The band of the Si-O stretch of OH bonded to Si (the lower in wavenumber of 2 such; one mode per cell) at the reacting site after the step Mg-O-H* + Hf(NMe2)4 → Mg-O-Hf(NMe2)3* + HNMe2 (earlier: MgCp2 binds at O-H and loses Cp as CpH, then H2O replaces the grafted group's Cp with OH, releasing CpH) on low-cristobalite SiO₂(101) (single-silanol coverage: 4.9 nm⁻²) (1.6 nm² cell) was studied in DFT (PBEsol) (remark: the product may have lower forms), where its average length of the bonds undergoing the stretching vibration equals 1.639 angstrom.